r2SCAN meta-GGA run on W [Im-3m], ordered substitutional alloy with In occupying 1/16 of the W sites, neutral W₁₅In supercell, space group Pm-3m, uniaxial tension along [100], transverse stresses relaxed finished: length of the most stretched W–W bond at 0% tensile strain = 3.239 Å, length of the most stretched W–W bond at 1% tensile strain = 3.275 Å, length of the most stretched W–W bond at 2.5% tensile strain = 3.330 Å, length of the most stretched W–W bond at 5% tensile strain = 3.422 Å, length of the most stretched W–W bond at 7.5% tensile strain = 3.517 Å, length of the most stretched W–W bond at 10% tensile strain = 3.615 Å